Computed values

Formula; Symmetry; Case; lab value; Theory; Remark; Calculated direct band gap [eV]
Li2ClBr; R-3m; +1.5% shear strain between [1-100] and [0001]; -; PBE+D3; -; 4.997
Ge2As2Te5; P-3m1; +1% uniaxial strain along [11-20]; -; PBE0@PBE; doubtful: the step to a band edge, which was taken from another method's bands, may not hold here; 1.090
monoclinic NaOH; P21/m; -; -; HSE06; -; 4.793
ordered Ga0.5Al0.5As; P3m1; at 20 GPa; -; PBE+D3(BJ); -; 1.674
PbZrO3; P4mm; -; -; HSEsol; -; 3.656
SnWO5; Pmc21; -; -; HSE06@PBE; -; 3.623
WSTe; R3m; +1% biaxial strain in the (0001) plane; -; GW (G0W0 from PBE); -; 1.846
Janus SnSSe; -; -; -; r2SCAN+rVV10; -; 1.762
ordered Hf0.25Zr0.5Ti0.25O2; C222; -; -; HSE06; -; 4.593
Ge2Si; I-4m2; -2% biaxial strain in the (110) plane; -; PBE0@PBE; -; 1.353
GaS; P-6m2; -; GaS (hexagonal, P63/mmc): smallest direct gap 3.05 eV; HSE06@PBE; -; 2.653
GaAlAsSb; P3m1; -; -; PBE+D3(BJ); -; 0.277
ZrSn2Si3O12; P1; -; -; PBEsol; -; 2.406
TiNiSi; F-43m; -; -; GW (G0W0 from PBE); -; 2.174
Li2HfO3; C2/m; +3% biaxial strain in the (001) plane; -; GW (G0W0 from PBEsol); -; 6.781
GeSi3C4; P3m1; -; -; PBEsol; -; 3.197
K2MgHfO4; C2/m; +2% uniaxial strain along [001]; -; PBE0@PBE; -; 6.506
Ge3HfF10; Pmmm; -; -; HSE06@PBE; -; 4.429
half-Heusler ZrPtGe; -; on the lattice of TiPtGe; -; PBE; -; 1.959
ordered GeS0.125Se0.875; Pm; -2.4% biaxial strain in the (001) plane; -; r2SCAN+rVV10; -; 0.699
ScZnInO4; R3m; -; -; mBJ; -; 3.434
cristobalite-type BAsO4; I-4; -3% biaxial strain in the (001) plane; -; HSE06@PBE; -; 6.728
SrTiO3; Pm-3m; on the lattice of SrZrO3; unstrained SrTiO3 (cubic perovskite, Pm-3m): smallest direct gap 3.75 eV (Γ-Γ); PBE; -; 1.921
Al2GeSiO7; Cm; -0.5% biaxial strain in the (001) plane; -; r2SCAN; -; 4.170
ordered W0.5Mo0.5Se2; -; sheet; -; HSE06; -; 1.900
BaSrW2O8; I-4; +2.25% biaxial strain in the (001) plane, other dimensions held; -; PBEsol; -; 4.473
ordered Cs3Cd0.5Zn0.5Br5; I-42m; +3% biaxial strain in the (001) plane; -; HSE06@PBE; -; 4.422
Cs2SeBr6; Fm-3m; +1% biaxial strain in the (001) plane; -; HSE06@PBE; -; 2.881
B2NP; P-6m2; -; -; optB88-vdW; -; 0.616
YScAlN3; P3m1; -0.8% biaxial strain in the (10-10) plane; -; PBEsol; -; 1.365
ordered CuIn0.5Ga0.5O2; C2/m; -; -; r2SCAN; -; 1.025
Rb3NbO8; I-42m; on the lattice of K3NbO8; -; HSE06@PBE; -; 5.369